Simulation summary

Q: What does vdW-DF-cx give for Ti5TaN6 (space group #12)?
A: The DOS within ~0.4 eV of EF is 0.430 states/eV per atom.

Q: What does PBEsol give for Ru on the Si site in alpha-FeSi2 (1 of 16 replaced)?
A: The DOS within ~0.4 eV of EF is 0.457 states/eV per atom.

Task: estimate the HSE06 result for the (101) surface of V4WIr5 (space group #123) (10.8 Å thin film) (remark: doubtful: it includes the strain energy of another functional's geometry).
Answer: γ_surf 2.87 J/m²

Q: What does PBEsol give for PtCo2Cu3 (space group #6)?
A: The DOS within ~0.4 eV of EF is 0.975 states/eV per atom, the spin polarisation near the Fermi level is -58.40 % and the largest local spin magnetic moment μ_spin is 1.560 μ_B.

Task: estimate the r2SCAN-L result for VNi14Ge (space group #123).
Answer: DOS within ~0.4 eV of EF 1.222 states/eV per atom, spin polarisation near the Fermi level -45.19 % and largest local spin magnetic moment μ_spin 0.671 μ_B

Q: What does HSE06 give for the (100) surface of LaIr2B2C (space group #139) (7.7 Å thin film) (remark: doubtful)?
A: The work function Φ is 3.96 eV.

Task: estimate the r2SCAN+rVV10 result for N on the O site in a sheet of Pb2CdO2I2 (1 of 10 replaced).
Answer: net spin magnetization integrated over the cell 1 μ_B and largest local spin magnetic moment μ_spin 0.552 μ_B

Task: estimate the PBEsol result for Ba6PtNi (space group #163).
Answer: formation energy per atom -0.22 eV atom⁻¹